DFT results

- Sb migration along Si³⁺-O-Si⁴⁺ at a thick rough Si(001)/SiO2 interface under +4.0% strain (model E, across site 7, Si-O-Si angle 129°): HSE06 (CP2K, on a learned potential's structure) formation energy referenced to the atom in crystalline Si 1.51 eV, migration energy barrier 1.24 eV
- Si¹⁺–Ge–O pathway for silicon migration (germanium in place of one Si¹⁺, entry 16, Si–Si distance of 2.30 Å and Si–O–Si angle of 135°) in model A of the interface between (111) silicon and SiO2: r2SCAN (VASP, relaxed) formation energy referenced to the atom in crystalline Si 0.789 eV, E_final − E_initial for the jump 0.0703 eV
- O-segregated Σ5(210) boundary in Rh (interstitial position 1): r2SCAN (CP2K, on a learned potential's structure) specific GB resistivity γ 0.7711 fΩ m²
- a Σ9(114) grain boundary in Mo, second form, with S in hole 2: PET-MAD (a learned potential) segregation energy normalized by the number of defects -2.69 eV, grain boundary excess volume 0.602 angstrom
- sample 11 of silicon contacted by amorphous Ti0.50Si0.50 with the Si atom at site 4 of plane 2 (adjacent to 3 Ti and 2 Si) replaced by In: a tunnelling model on r2SCAN (VASP, relaxed, spin orbit: False) log10(contact resistivity in ohm-cm²) -8.80
- a Σ7(123) grain boundary in Co with S in hole 1 and P in hole 2: PET-OMATPES (a learned potential) segregation energy normalized by the number of defects -1.71 eV, interfacial energy of the grain boundary -0.963 J m⁻², grain boundary excess volume 0.907 angstrom
- Si-doped Ir Σ3(112) grain boundary (interstitial site 1): PET-MAD (a learned potential) segregation energy normalized by the number of defects -0.359 eV, interfacial energy of the grain boundary 0.526 J m⁻², grain boundary excess volume 0.816 angstrom
- Σ5(210) grain boundary in Ir with B at interstitial site 1 and P at interstitial site 2 (2-fold supercell): PET-MAD (a learned potential) segregation energy normalized by the number of defects -1.42 eV, interfacial energy of the grain boundary 0.00551 J m⁻², grain boundary excess volume 0.796 angstrom
- oxygen on a +1% strained osmium (0001) surface with a layer of ruthenium just beneath the top atomic layer: PET-MAD (a learned potential) oxygen adsorption energy (θ = 1/4 ML) -3.71 eV, incremental adsorption energy of O from 1/4 to 1/2 ML coverage -3.26 eV, differential O adsorption energy from 1/2 to 1 ML -2.65 eV, surface-normal vibrational wavenumber of O at 1/4 ML 517 cm^-1
- a-Ti0.50Si0.50/Si contact with Si-site As in the film (wide sample #6, site #15, neighbors 7 × Ti, 1 × Si): PET-MAD (a learned potential, unrelaxed) impurity segregation energy from the bulk -0.53 eV
- Σ3(112) twin boundary in copper with sulfur replacing the host atom at the small-volume site in a 2-fold supercell: PET-MAD (a learned potential) segregation energy normalized by the number of defects -0.28 eV, grain boundary excess volume 0.608 angstrom
- Pb jump along Si(0)–Si(II)–O at a rough interface between Si(001) and SiO2 (case 26, Si–Si distance 2.38 Å, Si–O–Si angle 142°): PET-MAD (a learned potential) formation energy referenced to the atom in crystalline Si 1.11 eV, E_final − E_initial for the jump -0.604 eV